Calculated properties

Experimentally, unstrained CoSi2 (Fm-3m) has a resistivity of 24 μΩ cm. Calculations on fluorite-type CoSi2 (Fm-3m) (-0.75% uniaxial strain along [001]) with PBEsol yield a phonon-limited resistivity at 300 K of 9.0 μΩ cm.